We ran r2SCAN+rVV10 on MoCl5 adsorbed on a full inhibitor layer of (dimethylamino)trimethylsilane (bound by SiMe3(NMe2) → SiC5H14N* + ½ H2; 2.0 per nm²) on clean Mo(110) (1.54 nm² surface unit cell) (remark: the inhibitors move aside, over an unknown barrier) and found that its d(Cl_ads–Mo_surf), shortest is 2.54 Å, its vertical distance of the precursor's Mo above the undisturbed layer's highest heavy atom is -0.8 Å and its net charge of the adsorbed molecule by Bader charge analysis is -1.58 e.